{"compound": "WRu2", "space_group": "I4_1/amd, no. 141", "system": "(001) facet, thickness t = 11.7 Å", "method": "MACE-MPA-0 (machine-learned potential)", "E_surf [J m⁻²]": 2.98}
{"compound": "Zr4RuRh", "space_group": "P4/mmm, no. 123", "system": "(110) facet, thickness t = 4.6 Å", "method": "r²SCAN+rVV10", "E_surf [J m⁻²]": 1.98}
{"compound": "Au8Ga2Sb", "space_group": "C2/m, no. 12", "system": "(110) facet, thickness t = 3.7 Å", "method": "rev-vdW-DF2", "remark": "doubtful: it includes the strain energy of another functional's geometry", "E_surf [J m⁻²]": 0.96}
{"compound": "PtPd3", "space_group": "I4/mmm, no. 139", "system": "(100) facet, thickness t = 5.8 Å", "method": "r²SCAN+SOC", "E_surf [J m⁻²]": 1.83}